Calculated properties

NbSeS [P63mc] was studied in optB86b-vdW, where its ΔE_f equals -1.01 eV per atom.
OsF5 [C2221] was studied in r2SCAN+rVV10, where its calculated band-gap energy equals 1.72 eV.
K2CaP4O12 [I-4] was studied in r2SCAN, where its volume per atom equals 14.0 Å^3/atom.
Lu2RuTe2 (lutetium ruthenium telluride) [I-42d] was studied in r2SCAN, where its ΔE_f equals -0.98 eV per atom.
KZrF5 (potassium zirconium fluoride) [P4/mmm] was studied in HSE06, where its calculated band-gap energy equals 8.16 eV.
Within PBE, AgAlSi2O6 [C2/c] is found to have a ΔE_f of -2.36 eV per atom.
Within r2SCAN, PaSi2 (protactinium silicide) [P6/mmm] is found to have a net spin moment of 0.00 Bohr magnetons per atom.
Within r2SCAN+U, NaCrCl3 (sodium chromium chloride) [C222_1] is found to have a calculated density of 2.48 g/cm^3 and an energy above the convex hull of competing phases of 48 meV/atom.
Within r2SCAN, Li2SrMn2N2 (lithium strontium manganese nitride) [I4_1/amd] is found to have a net spin moment of 0.00 Bohr magnetons per atom.
Within PBE, CaFe2B2 (calcium iron boride) [I4/mmm] is found to have a volume per atom of 13.1 Å^3/atom.
intermetallic YAu2 [P6/mmm] was studied in PBE, where its calculated density equals 12.13 g/cm^3, its energy above the convex hull of competing phases equals 104 meV/atom, its cohesive energy of the solid equals 4.20 eV per atom and its DOS(E_F) equals 0.69 per eV per atom.
KCoFeO4 (potassium cobalt iron oxide) [I-4] was studied in r2SCAN, where its calculated minimum direct band gap equals 1.14 eV.
Within PBEsol, harmonic, PaAs2 (protactinium arsenide) [P4/nmm] is found to have a PBEsol frequency of the lowest zone-center optical mode (imaginary given as negative) of 68 cm-1, a highest zone-centre vibrational frequency in PBEsol neglecting LO–TO splitting of 201 cm-1, a minimum phonon wavenumber over wave vectors that double the unit cell (DFT-PBEsol, negative when imaginary) of 44 cm-1, a largest imaginary phonon frequency from PBEsol (shown as negative, 0 if none) of 0 cm-1, a highest phonon frequency calculated with PBEsol of 204 cm-1 and an average phonon wavenumber in GGA-PBEsol of 140 cm-1.
Within PBE, Li2VSb [I4/mmm] is found to have a ΔE_f of -0.02 eV per atom.
Within r2SCAN+U, CoAs2O6 [P-31m] is found to have a modulus of elasticity in shear of 86.1 GPa and an E of 221 GPa.
Within HSEsol, PdPt3S4 [P42/m] is found to have a net spin moment of 0.00 Bohr magnetons per atom.